Computed values

With r2SCAN+rVV10, we obtain for hexagonal Ta2GaC(0001) grown on hexagonal BN(0001) a minimum interfacial distance of 2.22 Å and an interface dipole barrier of 1.60 eV.
With r2SCAN+rVV10, we obtain for hexagonal Zn(0001) grown on cubic NdPdBi(110) a minimum interfacial distance of 2.61 Å and an interface dipole barrier of 0.761 eV.
With r2SCAN+rVV10, we obtain for cubic NiAl(110) grown on cubic SrTiO3(110) a minimum interfacial distance of 1.81 Å and an interface dipole barrier of 0.832 eV.
With r2SCAN+rVV10, we obtain for monoclinic TaSb2(001) grown on hexagonal ZnO(11-20) a minimum interfacial distance of 1.98 Å and an interface dipole barrier of -0.851 eV.
Calculations on cubic YMg(100) grown on cubic BaSnO3(100) with r2SCAN+rVV10 yield a minimum interfacial distance of 1.88 Å and an interface dipole barrier of -0.262 eV.
Calculations on cubic YZn(100) grown on cubic LiCl(100), fit 2 with r2SCAN+rVV10 yield a minimum interfacial distance of 2.77 Å and an interface dipole barrier of 0.755 eV.
With r2SCAN+rVV10, we obtain for cubic TiN(100) grown on monoclinic Ga2O3(100) a minimum interfacial distance of 2.09 Å and an interface dipole barrier of -1.06 eV.
With r2SCAN+rVV10, we obtain for tetragonal In(001) grown on trigonal La2O2S(01-11) a minimum interfacial distance of 2.30 Å and an interface dipole barrier of 0.982 eV.
With r2SCAN+rVV10, we obtain for cubic InTe(100) grown on rhombohedral GaF3(11-20) a minimum interfacial distance of 2.27 Å and an interface dipole barrier of -1.98 eV.
With r2SCAN+rVV10, we obtain for Pm-3m NbIr3(100) on P42/nmc ZrO2(001) a minimum interfacial distance of 2.00 Å and an interface dipole barrier of 0.956 eV.
Calculations on orthorhombic Pd3Te2(010) grown on cubic ZnS(100), fit 2 with r2SCAN+rVV10 yield a minimum interfacial distance of 2.46 Å and an interface dipole barrier of 0.0234 eV.
With r2SCAN+rVV10, we obtain for cubic LaRu2(100) grown on cubic LiBr(100) a minimum interfacial distance of 2.89 Å and an interface dipole barrier of 0.504 eV.
With r2SCAN+rVV10, we obtain for orthorhombic Mo2C(101) grown on trigonal Li2ZrF6(10-11) a minimum interfacial distance of 2.17 Å and an interface dipole barrier of 0.326 eV.
With r2SCAN+rVV10, we obtain for monoclinic Ni3Sn4(001) grown on tetragonal ZrO2(100) a minimum interfacial distance of 1.92 Å and an interface dipole barrier of 1.21 eV.
With r2SCAN+rVV10, we obtain for Fm-3m Pt(100) on Pm-3m SrTiO3(100) a minimum interfacial distance of 2.14 Å and an interface dipole barrier of 1.41 eV.
Calculations on tetragonal TiAl3(112) grown on orthorhombic ZnSiN2(010) with r2SCAN+rVV10 yield a minimum interfacial distance of 1.96 Å and an interface dipole barrier of -0.0700 eV.
With r2SCAN+rVV10, we obtain for R-3m Bi(0001) on Fm-3m HgF2(111) a minimum interfacial distance of 2.53 Å and an interface dipole barrier of -2.04 eV.
With r2SCAN+rVV10, we obtain for Im-3m Na(111) on P63/mmc K3Sb(0001) a minimum interfacial distance of 3.16 Å and an interface dipole barrier of 1.04 eV.
Calculations on orthorhombic SrV2O6(100) grown on cubic C(110) with r2SCAN+rVV10 yield a minimum interfacial distance of 1.38 Å.
With r2SCAN+rVV10, we obtain for C2/c Pd5B2(100) on Fm-3m K2Te(111) a minimum interfacial distance of 2.74 Å and an interface dipole barrier of 2.89 eV.
Calculations on cubic BaNbO3(110) grown on rhombohedral GaF3(10-14) with r2SCAN+rVV10 yield a minimum interfacial distance of 1.78 Å and an interface dipole barrier of -2.81 eV.
Calculations on cubic Au(110) grown on monoclinic Ga2S3(010) with r2SCAN+rVV10 yield a minimum interfacial distance of 2.37 Å.
Calculations on cubic Pt(111) grown on cubic K2Te(111), fit 2 with r2SCAN+rVV10 yield a minimum interfacial distance of 2.76 Å and an interface dipole barrier of 4.48 eV.
With r2SCAN+rVV10, we obtain for cubic HfN(100) grown on cubic BN(100) a minimum interfacial distance of 2.04 Å and an interface dipole barrier of -4.32 eV.